Simulation summary

- third transition state in the aqueous cleavage of the Si-Ge bond of Si(OSiH3)2(GeH3)-GeH3 (a cluster model of SiGe under its native oxide) by OH⁻, 3 further explicit waters, etchant at 1 mol/L, associative path; at this point: H transfer: ωB97M-V/SMD//B3LYP-D4 intrinsic atomic orbital charge on the central Si 1.53 e, intrinsic atomic orbital charge on the leaving Ge -0.13 e
- second transition state in the aqueous cleavage of the Si-Si bond of SiH(OSiH3)(SiH3)-SiH3 (a cluster model of silicon's native oxide) by HF2⁻, 3 further explicit waters, etchant at 1 mol/L, associative path; at this point: Si-Si breaks: ωB97M-V/SMD//B3LYP-D4 intrinsic atomic orbital charge on the central Si 1.26 e, intrinsic atomic orbital charge on the leaving Si -0.28 e
- the second intermediate in the aqueous cleavage of the Si-Ge bond of Si(GeH3)(OH)2-GeH3 (a cluster model of SiGe) by OH⁻, 3 further explicit waters, etchant at 1 mol/L, associative path; at this point: with the bond broken and a new group on the center: ωB97M-V/SMD//B3LYP-D4 intrinsic atomic orbital charge on the central Si 1.59 e, intrinsic atomic orbital charge on the leaving Ge -0.38 e
- second intermediate in the aqueous cleavage of the Si-Si bond of SiH(SiH3)(OH)-SiH3 (a cluster model of silicon) by HF2⁻, 3 further explicit waters, etchant at 1 mol/L, associative path; at this point: with the bond broken and a new group on the center: ωB97M-V/SMD//B3LYP-D4 intrinsic atomic orbital charge on the central Si 1.27 e, intrinsic atomic orbital charge on the leaving Si -0.27 e, Si-F Wiberg bond order (new bond) 0.59